| compound | symmetry | case | method | remark | result |
|---|---|---|---|---|---|
| La4GeP2 | Cmcm | - | HSEsol | - | computed band gap 0.00 eV |
| zirconium tin sulfide (ZrSnS4) | P21/m | - | rVV10 | without LO-TO splitting | highest zone-center phonon 326 cm-1 |
| nickel cobalt selenide (NiCo2Se4) | C2/m | (010)-oriented surface, 7.1 Å thick film | GGA-PBEsol | - | density of states within about 0.2 eV of the Fermi level 0.765 states/eV per atom |
| Cs2HSbZn | P21/m | - | AM05 | - | volume 35.5 Å³/atom |
| Zr2Ni2In | Cmmm | (110) surface, 7.5 Å film | HSE06 | - | work function 3.59 eV |
| Ca2PbBr6 | C2/m | - | LDA | - | electron effective mass 0.71 m_e |
| Gd-Cu-In compound GdCu4In | F-43m | neutral copper on the indium site, 24-atom cell, chemical potentials of the pure elements | MACE-MPA-0 (machine-learned potential) | - | formation energy 0.61 eV |
| ordered NaSe0.5S0.5 | P63mc | - | LDA | - | formation energy -0.93 eV/atom |